Simulation summary

Formula, Symmetry, System, Functional, Remark, Result, expt.
bismuth oxide, Pa-3, -, r2SCAN, -, calculated minimum vertical gap between the valence and conduction bands 3.11 eV, "Bi2O3 (β, tetragonal, P-421c): band gap = 2.58 eV"
Ru2Tm3Pr2, C2/c, (100) face, r2SCAN, -, γ_surf 1.03 J/m^2, -
Ga3In8Pd2Ni26MgN8, Pm, "(100) face, spin polarization neglected", r2SCAN, -, γ_surf 1.18 J/m^2, -
Pd5Y3, Cmcm, (113) face, r2SCAN, -, γ_surf 1.32 J/m^2, -
zinc cyanamide, I-42d, -, r2SCAN, -, formation energy per atom -0.15 eV atom⁻¹, -
Sn16NbY7, P-1, -, r2SCAN, -, net magnetic moment μ 0.00 Bohr magnetons per atom, -
mullite-type Ga4Bi2O9, -, -, r2SCAN, -, formation energy per atom -1.84 eV atom⁻¹, -
SrBaSb, I4/mmm, (112) face, r2SCAN+rVV10, -, γ_surf 0.62 J/m^2, -
V7Si16, F222, -, r2SCAN, -, volume 12.9 Å^3/atom, -
Ga2Zn7, P-31m, -, r2SCAN, -, net magnetic moment μ 0.00 Bohr magnetons per atom, -
In23GdAs8Se24, Cm, -, r2SCAN+rVV10, the magnetic order is undecided, max. atomic moment 6.98 μB; magnetization 0.05 T; FM stabilisation energy against the most favourable competing order 0.0 meV per magnetic atom, -
InTlSeS, R3m, -, HSE06, -, calculated minimum vertical gap between the valence and conduction bands 1.46 eV; calculated band gap including spin-orbit coupling 0.73 eV, -
InLiSiTeSe3, P1, -, r2SCAN+rVV10, -, calculated E_g 2.11 eV, -
Ba3MgZn2O6, P3112, -, r2SCAN, -, calculated E_g 3.17 eV, -
InYSe3, R3m, (11-20) face, r2SCAN+rVV10, -, γ_surf 0.75 J/m^2, -
V6Sr10O25, P-6, -, r2SCAN, -, volume 15.9 Å^3/atom, -